{"compound": "α-Sn", "space_group": "Fd-3m", "system": "(110) surface, 4.7 Å film, hydrogen-capped", "method": "PBEsol+D3(BJ)", "ionization energy [eV]": 4.82}
{"compound": "NaInTe₂", "space_group": "I4/mcm, tetragonal", "system": "(101) surface plane, thickness t = 10.8 Å", "method": "DFT (PBEsol)", "surface energy [J/m2]": 0.42}